{"formula": "BiInO2Se", "sg": "I4mm", "xc": "DFT-LDA", "lattice parameter a [Å]": 3.740, "lattice constant c [Å]": 12.05, "D_calc [g cm⁻³]": 8.569, "nearest-neighbor distance averaged over all atoms [Å]": 2.384}
{"formula": "NW", "sg": "P-6m2, #187", "case": "keeping the NbN lattice", "xc": "GGA-PBE", "N(E) within ~0.2 eV of E_F [states/eV per atom]": 0.543, "mean magnitude of the group velocity on the Fermi surface [10⁵ m/s]": 6.595}